DFT results

Within r2SCAN+rVV10, Cu(001) deposited on WO3(001) (remark: this method failed a lab check: a work of adhesion's change between two substrates) is found to have a work of interfacial separation per unit area of 0.90 J/m², a metal–substrate work of adhesion W_a (not exceeding 2σ_metal) of 0.90 J/m² and a wetting angle of 124 deg. Within r2SCAN+rVV10, cubic NbRuSb(110) deposited on cubic MgSc2S4(110) is found to have an interface separation energy of 1.54 J/m², a shortest film–substrate distance of 2.34 Å and an interface dipole barrier of 0.05 eV. Within r2SCAN+rVV10, R-3m Ca2Pt3O8(0001) on Pm-3m RbMnF3(111) is found to have an interface separation energy of 1.53 J/m², a shortest film–substrate distance of 2.19 Å and an interface dipole barrier of -3.34 eV. Within r2SCAN+rVV10, orthorhombic LaRh(010) deposited on cubic LaAlO3(110) (remark: this method failed a lab check: work of separation) is found to have an interface separation energy of 1.05 J/m². cubic TiC(100) deposited on monoclinic HfZrO4(001) [ferroelectric hafnia (100)] was studied in r2SCAN+rVV10 (remark: this method failed a lab check: work of separation), where its interface separation energy equals 2.05 J/m². cubic Ag(111) deposited on cubic LaAlO3(110) was studied in r2SCAN+rVV10 (remark: this method failed a lab check: work of separation), where its interface separation energy equals 0.83 J/m². cubic Ge(110) deposited on tetragonal AlInP2(112) [zincblende (110)], fit 2 was studied in r2SCAN+rVV10, where its interface separation work (W_sep) equals 2.15 J/m², its shortest cross-interface distance d_min equals 2.36 Å and its interface dipole potential step equals 0.21 eV. Within r2SCAN+rVV10, cubic IrP3(110) deposited on monoclinic MgMoO4(110) is found to have an interface separation energy of 0.65 J/m², a shortest film–substrate distance of 2.15 Å and an interface dipole barrier of 0.55 eV.